First-principles data

Calculations on the non-polar Pbcn phase of HfO2 with 12.5% of the cations replaced by Ce (film constrained in plane to the (111) net of the polar phase, biaxially strained by +2%, own lowest-energy orientation, alloy modeled by one Hf28Ce4O64 SQS) with DFT (r2SCAN) (remark: not checked against measurements) yield a shortest edge of the pseudocubic cell of 5.069 Å, a middle edge of the pseudocubic cell of 5.256 Å and a longest edge of the pseudocubic cell of 5.564 Å.

With PBEsol on rescaled r2SCAN geometries, we obtain for a single O atom inserted into amorphous Ru80P20 (in one cell, highest saddle point of the easiest endless diffusion path, with Ru neighbours at 1.95, 2.00, 2.03 and 2.06 Å, ZPE neglected) (remark: not checked against measurements; for H in metallic glasses such barriers are mostly above the measured ones; a learned potential made the glass) an activation energy of permeation (per atom, from triplet O2 gas) of 0.87 eV.

Calculations on the aqueous equilibrium [Bi(SO4)(H2O)6]⁺ ⇌ [Bi(SO4)(OH)(H2O)5] + H⁺ (ligand, in any protonation state: sulfate) with PBE0-D3(BJ)/SMD//B3LYP-D4 with no outer waters and a literature proton hydration energy (remark: the same calculation in ωB97M-V/SMD missed its lab check; the method's mean absolute error on like measurements is 4.1 log units) yield a pKa at 25 °C of 3.2.

Calculations on the GaAs(110)-supported Mg_5 cluster (bare support) (lowest-energy structure found, unreacted with the surface) with DFT-PBEsol (remark: the same calculation in r2SCAN+rVV10 missed its lab check; a larger cell may hold a lower, longer shape; a cluster fell apart in this method; the flat form isn't level) yield an energy to detach one atom as an isolated adatom of 0.49 eV.

With HSE06-D3(BJ)//r2SCAN+rVV10, we obtain for the reaction O-Y(C5H5)2* + H2O → O-Y(C5H5)(OH)* + CpH (co-reactant's ligand exchange; following O-H* + YCp3 → O-Y(C5H5)2* + CpH; the grafted Y is bonded to one O and one OH of the surface) on α-cristobalite SiO2(101) surface with 4.9 single silanol groups/nm² (slab area 1.63 nm² per cell) (remark: not checked against measurements; includes a rearrangement of the surface) an adsorption energy before reaction (negative if bound) of -1.03 eV.

With HSE06 (relaxed in HSE06), we obtain for one added water molecule (whole or as two hydroxyls) in amorphous Ga-Zn oxide (Ga:Zn = 5:1) (Fermi level at the conduction band minimum, against water vapour) (remark: a learned potential made the glass; not checked against measurements, and a related check on crystals missed; without dispersion) a standard deviation over sites beside voids of the formation energy (charge 0, as two hydroxyls) of 0.39 eV and a standard deviation over sites beside voids of the formation energy (charge 0, as a whole molecule) of 0.41 eV.

Calculations on interstitial H near the interface of SiO2 on Si0.5Ge0.5(001) strained to Si (1.1 Å into the amorphous SiO2 from interface 2, bonded to 2 Si at charge +1, bonded to 1 Si at charge -1) with DFT (r2SCAN) (remark: one site in one model; its rebonding leaves an atom further out short of a bond; its depth differs with its charge; the same calculation in HSE06 missed its lab check) yield an effective correlation energy U (charge 0) of 0.27 eV.

Calculations on interstitial Si in 3C-SiC [F-43m] (3C polytype, charge +2, spin 1, about C3v symmetry, nucleus: Si with 4 C at 1.81 to 2.00 Å and 1 Si at 2.40 Å, 2.4 Å from the atom with the most spin, mean of 3 alike) with DD-PBE0 on HSE06 geometries (remark: the ground state is unsure; the cell is far too small for this state) yield a net spin on the atom (in its Voronoi cell) of 0.045 electrons.

With r2SCAN+rVV10, we obtain for Zn-doped polar orthorhombic ZrO2 (Pca2₁) with Zn on 3.12% of cation sites and charge-compensating vacancies on 1.56% of O sites (Zr31ZnO63 SQS (one configuration), (111) film strained biaxially by -2%, collective polarization reversal, o-t-o path) (remark: not checked against measurements) a switching barrier of 26.9 meV per formula unit, an energy of the reversed state relative to the start, with the dopants left in place of 9.6 meV per formula unit, a spontaneous polarization (half the charge switched along c) of 52.2 μC/cm² and a spontaneous polarization (normal to the film) of 31.2 μC/cm².

Calculations on the point defect C_i in baddeleyite (zirconium(IV) oxide) (μ_tot(q = 0) = 0 μB, μ_tot(q = -1) = 1 μB, q = 0 in a metastable atomic configuration) with hybrid DFT (HSE06) (remark: one charge is never the lowest (negative U)) yield a mass-weighted displacement ΔQ between the charge states (0/-1) of 2.96 amu^½ Å and a largest displacement of an atom between the charge states (0/-1) of 0.46 Å.

Calculations on the reaction N(surface) + 3 HF(g) → 3 F(surface) + NH3(g) on initially bare cubic TaN(100) after substitution of 7.8 N per nm², each by 3 F (0.77 nm^2 surface supercell) with r2SCAN+rVV10 (remark: not checked against measurements; a rebuilt layer, which a real surface needn't reach; r2SCAN+rVV10's magnetism here may be an artefact; the slab may be too thin; the starting surface has a lower form) yield a mean reaction energy (from zero up to this coverage) of -4.26 eV and a mean reaction energy (from 5.2 per nm² up to this coverage) of -4.64 eV.

With optB86b-vdW on r2SCAN geometries, we obtain for the point defect Pd_Ta in cubic tantalum(IV) carbide [Fm-3m] (chemical potentials bounded by the elemental phases or spontaneous vacancy formation, competing compounds not considered) (remark: not checked against measurements) a solution energy (Ta-rich, Pd from bulk Pd) of 3.90 eV and a solution energy (C-rich, Pd from bulk Pd) of 3.30 eV.

With binary-encounter-Bethe (BEB) theory on G0W0 levels//ωB97X-D3(BJ), we obtain for gaseous Hf(MeCp)(NMe2)3 (name: tris(dimethylamido)(methylcyclopentadienyl)hafnium) (remark: not checked against measurements) a total electron-impact ionization cross section at 8 eV of 0.159 Å², a total electron-impact ionization cross section at 10 eV of 1.83 Å², a total electron-impact ionization cross section at 12 eV of 4.03 Å², a total electron-impact ionization cross section at 15 eV of 8.84 Å², a total electron-impact ionization cross section at 20 eV of 19.2 Å² and a total electron-impact ionization cross section at 30 eV of 33.8 Å².

With HSE06//r2SCAN+rVV10, we obtain for the reaction 1/2 H2(g) → H(surface) on GaN (10-10) surface, bare before adsorption, with 12.2 × 10¹⁴ H atoms/cm² adsorbed (0.99 nm^2 surface supercell) (remark: not checked against measurements) a mean reaction energy (from zero up to this coverage) of -0.94 eV and a mean reaction energy (from 8.1 per nm² up to this coverage) of -0.88 eV.

Calculations on Gd-doped polar orthorhombic HfO2 (Pca2₁) with Gd on 12.5% of cation sites and charge-compensating vacancies on 3.12% of O sites (film orientation (111), biaxial strain -2%, one Hf28Gd4O62 SQS, switching path: uniform, polar ↔ spacer layer swap) with r2SCAN+rVV10 (remark: not checked against measurements; includes an atom's hop to another site) yield a switching barrier of 62.8 meV per formula unit, an energy of the reversed state relative to the start, with the dopants left in place of 51.3 meV per formula unit, a spontaneous polarization (half the charge switched along c) of 46.2 μC/cm² and a spontaneous polarization (normal to the film) of 27.5 μC/cm².

With r2SCAN + Landauer transport, we obtain for interstitial O at the Σ3 (112)[1-10] symmetric tilt grain boundary in L12 Al3Sc (solute coverage of 0.61 nm⁻²) (remark: this method missed its lab check on pure metals' clean boundaries; may not be converged) a specific resistance added to the clean boundary's of -0.010 fΩ m², a specific resistance of 1.77 fΩ m², a mean electron reflection probability of 49.8 % and a Landauer conductance per area of 0.2817 ×10¹⁵ S/m².

Calculations on aqueous Si-B bond cleavage of SiF3-BH3⁻ (boron-doped silicon cluster model) by HF2⁻ (3 additional explicit water molecules, 1 M etchant, associative mechanism) with ωB97M-V/SMD//B3LYP-D4 (remark: this method missed its lab check; continuum solvation is poor at so high a charge) yield a gas-phase electronic part of the Gibbs energy barrier at 25 °C of 306.9 kJ/mol, a continuum solvation part of the Gibbs energy barrier at 25 °C of -256.2 kJ/mol, a zero-point part of the Gibbs energy barrier at 25 °C of 2.9 kJ/mol, a thermal enthalpy part of the Gibbs energy barrier at 25 °C of 0.1 kJ/mol and an entropic (-TΔS) part of the Gibbs energy barrier at 25 °C of 53.0 kJ/mol.

With r2SCAN on r2SCAN+rVV10 geometries, we obtain for a surface Hf atom (bonded to 5 O, and to Cl of the adsorbate; 1.9 Å below the adsorbate-free surface's top heavy atom) beside reacted HfCl4 (split into Cl3Hf (on Hf and O) and Cl (on Hf)) on pristine am-HfO2 surface (coverage 0.84 × 10¹⁴ cm⁻²) (remark: one small patch, and a learned potential made the glass; other products may be lower) a Bader charge of Hf (ground state) of 2.57 e and a Bader charge of Hf (with the core hole, counting its charge) of 2.68 e.

With hybrid DFT (HSE06), we obtain for the point defect Ni_i in 2H-molybdenum(IV) telluride [P6_3/mmc] (remark: a lower state may be missing; less sure for a partly filled d or f shell; this method missed its lab check) a transition level above valence band (+1/0) of 0.49 eV and a transition level below conduction band (+1/0) of 0.71 eV.

With HSE06 on r2SCAN+rVV10 geometries, we obtain for La-doped polar orthorhombic ZrO2 (Pca2₁) with La on 6.25% of cation sites and charge-compensating vacancies on 1.56% of O sites ((111) epitaxial film, +1% biaxial strain, alloy modeled by one Zr30La2O63 SQS, polarization reversal of 32 formula units along the lowest path found without constraints) (remark: not checked against measurements) a switching barrier of 35.4 meV per formula unit.

Calculations on an O atom (neighbours Ga at 1.83 Å (which has 4 O), Ga at 1.87 Å (4 O), Ga at 1.91 Å (5 O); 3.2 Å from the defect) at an O vacancy (charge +2; the missing O was bonded to 3 Ga; nearest metals Ga at 1.8 Å, Ga at 2.1 Å, Ga at 2.4 Å, Ga at 2.8 Å and Ga at 3.3 Å) in Ga2O3 with an amorphous structure with LAK on r2SCAN geometries (remark: such values missed their lab check; a learned potential made the glass; the structure isn't a minimum in HSE06; includes a lasting rearrangement of the glass; the sign means little, as η is near 1) yield a quadrupole coupling C_Q of ¹⁷O of 3.74 MHz and a field-gradient asymmetry η of 0.93.

Calculations on an In atom (with a share of the trapped electrons; neighbours O at 2.17, 2.19, 2.20 and 2.25 Å; nearest metal In at 2.94 Å; 1.91 Å from the defect) at an O vacancy holding one H (charge -1; as H on metal; the missing O was bonded to 2 In and 1 Ga; nearest metals In at 1.9 Å, In at 1.9 Å, Ga at 1.9 Å, In at 3.3 Å and Ga at 3.5 Å) in amorphous indium gallium oxide with an atomic In:Ga ratio of 1:2 with HSE06 on r2SCAN geometries (remark: such values missed their lab check, which had only other elements; a learned potential made the glass; metals trap two of the electrons, and in HSE06 such forms are almost never as stable as charge +1) yield a quadrupole coupling C_Q of ¹¹⁵In of 288 MHz and a field-gradient asymmetry η of 0.50.

Calculations on the gas-phase dissociative ionization e⁻ + Ta(NtBu)(NMe2) → Ta(NtBu) + NMe2⁺ (rearranged) + 2 e⁻ with B2GP-PLYP-D3(BJ)//ωB97X-D3(BJ) (remark: not checked against measurements) yield a thermochemical threshold energy at 0 K of 9.59 eV.

Calculations on gaseous MgCl(NiPr2) (name: chloro(diisopropylamido)magnesium) with binary-encounter-Bethe (BEB) theory on Hartree-Fock orbitals with an ωB97M-V threshold (remark: this method missed its lab check) yield a peak total electron-impact ionization cross section of 23.6 Å².

Calculations on the reaction Ti(CH3)Cp2* → Ti(CH3)(Cp)* + (Cp)* on Si-terminated TiSi(210) (axes b < c < a) with harmonic transition-state theory on r2SCAN+rVV10//rev-vdW-DF2 (remark: the same calculation in rev-vdW-DF2 missed its lab check on barriers; the barrier may be too low, as DFT didn't follow the whole path) yield a log10 of the forward rate constant in s⁻¹ (200 °C) of 10.1, a log10 of the forward rate constant in s⁻¹ (300 °C) of 10.6, a log10 of the forward rate constant in s⁻¹ (400 °C) of 11.0 and a log10 of the backward rate constant in s⁻¹ (300 °C, per site at unit coverages) of 3.2.

Calculations on inward diffusion of B at the Al-terminated NiAl(100) surface (1.5 B atoms/nm², from its most stable site up to 2.15 Å deep to that 2.15 to 4.3 Å deep) with r2SCAN+rVV10 + harmonic transition-state theory on rescaled rev-vdW-DF2 geometries and vibrations (remark: not checked against measurements; a host atom moved far off its site; metastable, as a structure with a displaced host atom lies lower; run without spin, though it may be magnetic; a lower route may have been missed) yield a log10 of the rate constant in s⁻¹ (200 °C) of 2.9, a log10 of the rate constant in s⁻¹ (300 °C) of 4.6 and a log10 of the rate constant in s⁻¹ (400 °C) of 5.8.

With PBEsol + non-self-consistent spin-orbit coupling on rescaled r2SCAN geometries, we obtain for a free-standing 1.2 nm thick (10-10) film of TaSi2 [P6222] (17 atomic layers, both faces Si-terminated and cut 0.66 Å above the next Si layer, 300 K, current along [1-210]) (remark: not checked against measurements) a ballistic conductance per width of 3.70 G₀/nm, a ballistic conductance per cross-sectional area of 0.240 ×10¹⁵ S/m², a ratio to the bulk's ballistic conductance per area of 0.646 and a ratio to the bulk's conductivity (at the same constant relaxation time) of 0.318.

With LAK on r2SCAN geometries, we obtain for an O atom (bonded to 1 In and 2 Ga; 3.84 Å from the defect) at interstitial H (charge -1; as H on metal; nearest metals Ga at 1.6 Å, Ga at 2.9 Å, In at 3.4 Å, In at 3.4 Å and Ga at 3.5 Å) in amorphous indium gallium oxide with an atomic In:Ga ratio of 1:5 (remark: such values missed their lab check; a learned potential made the glass; usually not the lowest form at this charge) a quadrupole coupling C_Q of ¹⁷O of 5.71 MHz.

With HSE06 ΔSCF, we obtain for an N atom (bonded to 2 Si at 1.61 Å with an angle of 157°; 3.7 Å from the defect's centre; 1.7 Å into the amorphous Si4O5N2 from the interface) at an N vacancy (charge -1; 1.6 Å into the amorphous Si4O5N2 from the interface) in a stack of Si4O5N2-on-silicon system with (001) substrate orientation (remark: atoms' shifts narrowly missed their lab check; one small model of the interface) a core-level N 1s binding-energy shift (relative to the mean line inside the amorphous Si4O5N2 without the defect) of -3.46 eV.

Calculations on the point defect Ag_Al in alpha-aluminum(III) oxide (charge 0, spin 1, about C3 symmetry, nucleus: Al with 6 O at 1.86 to 1.99 Å, 2.72 Å from the atom with the most spin) with DD-PBE0 on HSE06 geometries yield a quadrupole coupling eQVzz/h of ²⁷Al of 3.29 MHz and a net spin on the atom (in its Voronoi cell) of -0.005 electrons.

With rev-vdW-DF2, we obtain for the step Ru(acac)2(CO)2* → Ru(acac)2(CO)* + CO* on the (0001) face of ruthenium precovered by 15.7 Zn atoms per nm² (1.59 nm² cell, acac: acetylacetonate) (remark: this method missed its lab check on clean surfaces' barriers; it binds differently on the clean surface) an energy of the transition state less that on the clean surface, both relative to the gas of 4.03 eV.

With r2SCAN + defect scattering theory, we obtain for a Re_i-V_Co pair in cubic cobalt disilicide [Fm-3m] (in a hole beside the vacant site) (remark: not checked against measurements) a residual resistivity in the dilute limit of 22.6 μΩ cm per at.%.